1. Pt₈ZrSn₇ (space group P-6m2), two solute atoms far from each other: r2SCAN+SOC electronic DOS in a window of about ±0.4 eV centered on the Fermi energy 0.408 states/eV per atom
2. Y₃Ru₂Au (space group P4/mmm), Li replacing Au, 1/4 substitution: GGA-PBEsol electronic DOS in a window of about ±0.4 eV centered on the Fermi energy 0.525 states/eV per atom
3. Pb₄SnTe₅ (space group I4/mmm): r2SCAN+rVV10 directional harmonic mean hole mass ⟨1/mh*⟩⁻¹ 0.117 mₑ
4. Sc₃Ru₃Ge₂Si (space group P-62m), neutral Sc monovacancy, supercell size: 27 atoms: DFT-LDA electronic DOS in a window of about ±0.4 eV centered on the Fermi energy 0.477 states/eV per atom
5. Ti₂V₂GaS₈ (space group Imm2), (110) surface plane, 9.7 Å thick film: r²SCAN electronic DOS in a window of about ±0.2 eV centered on the Fermi energy 0.144 states/eV per atom, electron spin polarization in an energy window around EF 76.12 %, largest local magnetic moment (spin contribution) 1.974 μB
6. Y₅Bi₄Se (space group I4/m), (100) surface plane, 4.8 Å thick film: r2SCAN+D3(BJ)-ATM+SOC (remark: doubtful: it includes the strain energy of another functional's geometry) γ_surf 0.92 J/m^2
7. YbBi2O4I (space group P4/mmm), S substituting for O, 1 in 16: MACE-MPA-0 (machine-learned potential) substitutional energy 2.00 eV
8. InGa₂P₂Sb (space group Cm), neutral In on the Ga site (next to 2 P and 2 Sb), 36-atom supercell, referenced to the pure elements: DFT-LDA (remark: doubtful: it includes the strain energy of another functional's geometry) ΔEf 0.28 eV
9. MgSnP (space group P4/nmm), (100) surface plane, 4.4 Å thick film: GGA-PBEsol (remark: doubtful) electronic DOS in a window of about ±0.2 eV centered on the Fermi energy 0.239 states/eV per atom
10. Mn₄Rh₄Co₃IrSi₄ (space group P-43m): PET-OMat-S (machine-learned potential) transverse wave speed cT in a polycrystalline solid 2.862 km/s, Debye temperature from elastic wave velocities 410.2 K
11. CoTeO₃ (space group Pnma), (001) surface plane, 7.9 Å thick film: HSE (remark: not the ground state) E_vac − E_CBM 2.91 eV
12. Sc₆Bi₃Te₂S (space group C2/m): GGA-PBEsol longitudinal sound speed in the polycrystalline material 4.198 km/s, transverse wave speed cT in a polycrystalline solid 2.337 km/s, Debye temperature from elastic wave velocities 269.0 K